Calculated properties

A neutral missing Fe atom (site 2 of 3) in Fe5 Ni1 Pt6 in Cmmm, orthorhombic (36-atom cell, chemical potentials of the pure elements) was studied in PBEsol, where its defect formation enthalpy ΔHf equals 1.63 eV.
Co3 Mo1 Ti4(110) surface in P4/mmm, tetragonal (slab thickness = 4.3 Å) was studied in r²SCAN, where its γ_surf equals 2.15 J/m².
Ba1 Fe2 Si2(101) surface in I4/mmm, tetragonal (slab thickness = 3.8 Å) was studied in PBEsol, where its mean density of states in a window of roughly ±0.2 eV centred on EF equals 1.139 states/eV per atom and its maximum site-projected spin moment equals 1.707 Bohr magnetons.
A neutral Sc interstitial in Sc2Br2Cl in C2/m (30-atom cell) was studied in r2SCAN+rVV10, where its computed largest Eg near the Fermi energy equals 0.370 eV and its computed E_LUMO − E_HOMO equals 0.000 eV.
Within LDA, Mg2 Pt1(101) surface in I4/mcm, tetragonal (slab thickness = 18.9 Å) (remark: doubtful: it includes the strain energy of another functional's geometry) is found to have a γ_surf of 1.31 J/m².
Within PBEsol, Br5 Cl1 Cs2 Ti1 in I4mm, tetragonal is found to have a min. optical phonon freq. at Γ (imag. as negative) of 33.95 cm⁻¹.
Within r²SCAN, Br4 Cs1 Cu2 Li1(010) surface in I222, orthorhombic (slab thickness = 12.5 Å) is found to have a γ_surf of 0.10 J/m².
La1 Pt4 in I4/mmm, tetragonal was studied in HSE06, where its formation energy from the elements equals -0.59 eV atom⁻¹.
Within r²SCAN, a neutral missing Te atom (next to 3 Ge) in Bi2 Ge2 S2 Te3 in R3m, rhombohedral (36-atom cell, chemical potentials of the pure elements) (remark: doubtful: it includes the strain energy of another functional's geometry) is found to have a defect formation enthalpy ΔHf of 2.40 eV.
Np1 Si2 in C2/c, monoclinic was studied in HSE06, where its mean density of states in a window of roughly ±0.4 eV centred on EF equals 0.472 states/eV per atom and its maximum site-projected spin moment equals 3.562 Bohr magnetons.
Within r2SCAN+SOC, Ge3 Pt6 Si1(010) surface in Amm2, orthorhombic (slab thickness = 3.5 Å) is found to have a computed band gap of 0.18 eV.
Within r²SCAN, Cd substituting for Cu (site 1 of 2) in Cu3AsS3Se in Cm (1 in 12) is found to have an a-axis length of 7.663 Å, a cell parameter along the b axis of 7.641 Å, a cell length c of 6.544 Å, a doped-site bond distance d_avg, averaged over the 4 nearest neighbours of 2.558 Å and a volume change per atom of 3.205 %.
Au1 Pd1 Sc1 Zn1 in F-43m, cubic was studied in PET-OMAD-S (machine-learned potential), where its bulk modulus B0 equals 126 GPa.
La substituting for Ca in CaPtSiGe2 in I4mm (10% La) was studied in r²SCAN, where its mean density of states in a window of roughly ±0.4 eV centred on EF equals 0.312 states/eV per atom.
Rb substituting for K in perovskite KVF3 in Pm-3m (1 in 8) was studied in PBEsol+DMFT (remark: not the ground state), where its long-time d-shell moment in the paramagnet (maximum over sites) equals 2.971 Bohr magnetons and its instantaneous d-shell moment (maximum over sites) equals 3.004 Bohr magnetons.
S4 Sb4 Se4 Si1 in Imm2, orthorhombic was studied in MS2, where its average electron effective mass equals 0.28 m_0.